Calculated properties

- AuCu2Sn in Ama2: SevenNet-l3i5 (machine-learned potential) (remark: doubtful: it relaxed to a cell whose proportions differ from the given one's by over 8%) E_f 0.0 eV per atom
- SnGeSi2C4 in Pm: PET-OMat-S (machine-learned potential) V/N 12 A^3/atom
- (10-10) ZrSiC2 surface in P63mc, 14.2 Å slab: DFT-PBEsol γ_surf 1.1 J/m2
- Cs2SiCl2F4 in I4/mmm: SevenNet-l3i5 (machine-learned potential) (remark: doubtful: it relaxed to a cell whose proportions differ from the given one's by over 8%) E_f -2.7 eV per atom
- 1T-SnSSe, sheet, 1L nanosheet: r2SCAN+D3(BJ) (remark: doubtful) CBM depth below vacuum 5.1 eV
- LaRu2P2 in I4/mmm: PBE+rVV10L (remark: doubtful: it includes the strain energy of another functional's geometry) E_f -1.0 eV per atom
- Sn3GeS6Se2 in C2/m: PET-OMAD-S (machine-learned potential) incompressibility 41 GPa
- PbSn2O3 in P21/m, sheet, 2-layer: PBE+D3(BJ) average nearest-neighbour interatomic distance 2.221 Å, out-of-plane distance between the outermost atoms 7.448 Å, average layer-to-layer distance 4.924 Å
- Sc3Al2N5 in Immm: DFT-PBEsol V/N 10 A^3/atom
- Ga2TeSe in R3m: DFT-PBE (remark: doubtful: the gap is so narrow that the bands may be inverted) m_h* (harmonic average over directions) 0.131 m_0
- Na2MnCl4 in Pbam, (010) surface, 12.0 Å film: DFT-PBE γ_surf 0.2 J/m2
- SnSi3O8 in Cmmm, O-site As (next to 3 Si), 1/32 substitution: SevenNet-0 (machine-learned potential) (remark: doubtful: it relaxed to a cell whose proportions differ from the given one's by over 8%) substitution energy E_sub 8.4 eV
- BaSrNb2O6 in P4/mmm, O-site N (site 3 of 3), doped with 8.33% nitrogen: DFT-PBEsol length of lattice vector a 4.043 Å, unit cell dimension c 8.104 Å, average distance from the impurity site to the 2 nearest atoms 1.976 Å, volume change per atom 0.151 %
- (010) NiSi surface in Pmmn, 9.8 Å slab: DFT-PBEsol density of states N(E) averaged over approximately E_F ± 0.2 eV 0.362 states/eV per atom
- MgCdZn2O4 in P3m1: HSE06@PBE computed widest gap in the density of states around E_F 2.059 eV, computed occupied-unoccupied gap 2.059 eV
- Mo2S3Se in C2/m, sheet, 1L nanosheet: DFT (LDA) cleavage energy 0.3 J/m2
- VZr2NbO8 in I-4: DFT (r2SCAN) (remark: doubtful) unit cell dimension c 10.40 Å
- HfTiSi4 in P21/m: DFT (LDA) computed energy gap 0.0 eV
- WSnS4 in Pmma: DFT (LDA) (remark: doubtful: it relaxed to a cell whose proportions differ from the given one's by over 8%) density of states N(E) averaged over approximately E_F ± 0.4 eV 0.324 states/eV per atom
- YSc5N6 in C2/m: DFT-PBE length of lattice vector a 10.22 Å, length of lattice vector b 4.590 Å, unit cell dimension c 6.472 Å, theoretical density 4.583 g/cc, average nearest-neighbour interatomic distance 2.243 Å, β (conventional cell) 108.4 degrees
- R8 Si in R-3, (11-20) surface, 16.4 Å film, hydrogen-capped: DFT (r2SCAN) γ (relative to bulk and molecular H2) 0.065 J/m2
- Al4P3As in R3m: DFT (r2SCAN) m_h* (harmonic average over directions) 0.359 m_0
- InAl2AsSb2 in I-4m2, (100) surface, 8.6 Å film: LAK CBM depth below vacuum 3.9 eV
- Al3Ga2N5 in R-3m, Mg substituting for Ga, 25% Mg: DFT-PBE length of lattice vector a 2.935 Å, unit cell dimension c 36.27 Å, average distance from the impurity site to the 6 nearest atoms 2.187 Å, volume change per atom 0.772 %
- CuSeO4 in Cmcm: PBE+U magnetization M 0.2 μB per atom
- Hf4AgZnAl4Ga2 in P-1: DFT-PBEsol E_f -0.4 eV per atom
- 2H-SiC in P63mc, (10-10) surface, 13.4 Å film, hydrogen-capped: DFT (r2SCAN) (remark: doubtful: it includes the strain energy of another functional's geometry) γ (relative to bulk and molecular H2) 0.000 J/m2
- Zr2Se3S3 in Pm, sheet, 2-layer: PBE+D3(BJ) (remark: doubtful) ionization potential 5.2 eV
- (110) Fe2CoNi surface in P4/mmm, 6.1 Å slab: DFT-PBE WF 4.9 eV
- Sr2Sc2CAs2 in P-6m2, C-site Ge, 1/4 substitution: DFT (r2SCAN) density of states N(E) averaged over approximately E_F ± 0.4 eV 0.290 states/eV per atom
- Pt4Bi5P3 in R3: DFT-PBEsol theoretical density 12.44 g/cc, average nearest-neighbour interatomic distance 2.535 Å, length of lattice vector a 9.135 Å, unit cell dimension c 10.63 Å, average distance from P to its 4 nearest neighbors 2.502 Å, average distance from Bi to its 4 nearest neighbors 2.777 Å
- hexagonal WO3 in P6/mmm, neutral vacant O site (site 1 of 2), simulation box of 24 atoms: SCAN (remark: doubtful: the moment doesn't fit the electron count, so bands are partly filled on this k-mesh) computed widest gap in the density of states around E_F 1.080 eV, computed occupied-unoccupied gap 0.000 eV; vs lab value: WO3 (hexagonal, P6/mmm): optical gap 3.17 eV (nanostructure, hydrothermal nanosheet film grown with 20% ethanol, UV-Vis Tauc plot)